First-principles data

Compound, Symmetry, Case, Method, Remark, Result
ZrIr₂Pd, P4/mmm, "neutral antisite palladium on the zirconium sublattice, 32-atom cell", r²SCAN, -, DOS near E_F (about ±0.4 eV) 0.818 states/eV per atom
Ba₂MgCu₂, P4/mbm, -, r²SCAN, -, DOS near E_F (about ±0.4 eV) 0.673 states/eV per atom
β-Ti3Au, Pm-3n, "V substituting for Au, 1 in 8", r²SCAN, -, DOS near E_F (about ±0.4 eV) 1.176 states/eV per atom
Co₂ZrTi₂Ge₄, C2/m, -, mBEEF, -, DOS near E_F (about ±0.4 eV) 0.620 states/eV per atom
Cs₂TcF₆, P3̄m1, "potassium substitutional on cesium, 16.7% K", HSE03+SOC, -, DOS near E_F (about ±0.4 eV) 0.314 states/eV per atom
TiMo₂RuN₄, P3̄m1, -, HSE06, -, DOS near E_F (about ±0.4 eV) 0.427 states/eV per atom
Ta5CN4, P-6m2, "neutral Ta vacancy (site 1 of 3), 40-atom cell", r2SCAN-L, -, DOS near E_F (about ±0.4 eV) 0.262 states/eV per atom
Mg3Y3PtCuAl, P3, "neutral Y interstitial, 27-atom cell", PBEsol, -, DOS near E_F (about ±0.4 eV) 0.615 states/eV per atom
PtZn₂Al, P6₃/mmc, -, r2SCAN+SOC, -, DOS near E_F (about ±0.4 eV) 0.215 states/eV per atom
LiCa₅Zn₅Sn, Imm2, -, PBEsol, -, DOS near E_F (about ±0.4 eV) 0.549 states/eV per atom; G_Hill 19.54 GPa; modulus of elasticity (Hill average) 49.72 GPa; ν_H 0.272; longitudinal sound velocity v_l (polycrystalline) 3.950 km s⁻¹; shear sound speed (polycrystalline) 2.209 km s⁻¹
Ru₂B₃, P6₃/mmc, "scandium substitutional on ruthenium, 1 in 16", r²SCAN, -, DOS near E_F (about ±0.4 eV) 0.227 states/eV per atom
hP12-tungsten diboride, P6₃/mmc, "yttrium substitutional on tungsten, 25% Y", HLE17, -, DOS near E_F (about ±0.4 eV) 0.271 states/eV per atom
BaMg₂Ag₄, I4/mmm, "neutral antisite magnesium on the silver sublattice, 28-atom cell", PBEsol, -, DOS near E_F (about ±0.4 eV) 0.400 states/eV per atom
Sn2Ge5, Cm, "As substituting for Ge (site 3 of 10), 1 in 30", r²SCAN, -, DOS near E_F (about ±0.4 eV) 0.117 states/eV per atom
Ti2VPd9, P4/mmm, "neutral V-on-Ti antisite, 48-atom cell", PBEsol, -, DOS near E_F (about ±0.4 eV) 0.676 states/eV per atom; spin polarization ratio near the Fermi energy 60.26 %; total magnetic moment per cell 6.652 Bohr magnetons; largest on-site spin moment 1.506 Bohr magnetons
ordered Zr₀.₈Ti₀.₂C, R3̄m, "neutral interstitial nitrogen, 30-atom cell", HSE03+SOC, -, DOS near E_F (about ±0.4 eV) 0.134 states/eV per atom
Sc3Co7Ga2, C2/m, "Ni substituting for Co (6-fold site), 1 in 21", PBEsol, -, DOS near E_F (about ±0.4 eV) 1.124 states/eV per atom; spin polarization ratio near the Fermi energy -34.90 %; total magnetic moment per cell 13.22 Bohr magnetons; largest on-site spin moment 1.118 Bohr magnetons
Hf₆MnSn₂, P6̄2m, "neutral hafnium monovacancy (13-fold site), 27-atom cell", OFR2, "doubtful: the average over energy may be far from the value at the Fermi level itself, and can even change the other way", DOS near E_F (about ±0.4 eV) 0.863 states/eV per atom
NbNi₄Al₅, P4/mmm, -, r²SCAN, -, DOS near E_F (about ±0.4 eV) 0.409 states/eV per atom
Ni6Zn2C, P4/mmm, "N substituting for C, 1 in 4", BEEF-vdW, -, DOS near E_F (about ±0.4 eV) 0.635 states/eV per atom
Y₆Zn₅Sn, Immm, -, LDA, -, DOS near E_F (about ±0.4 eV) 0.774 states/eV per atom
V₁₅W, Cmmm, "titanium substitutional on vanadium (site 4 of 7), 3.33% Ti", HSE06, -, DOS near E_F (about ±0.4 eV) 1.021 states/eV per atom
Nb₃Si₂, P4/mbm, "lithium substitutional on silicon, 4.17% Li", HSE06, -, DOS near E_F (about ±0.4 eV) 0.387 states/eV per atom
VNiGa, P6̄m2, "lead substitutional on gallium, 1 in 12", HSE06, -, DOS near E_F (about ±0.4 eV) 0.566 states/eV per atom